DFT results

r2SCAN run on HfSn2PtSe8, Ga-on-Sn substitution (site 2 of 2) in a sheet, 1 in every 6 substituted finished: electron work function = 6.06 eV